compound	space group	functional	calculated lowest direct bandgap [eV]	median photon energy of the optical transitions [eV]
SrSbO3	C2/m	hybrid DFT (HSE06)	2.719	7.295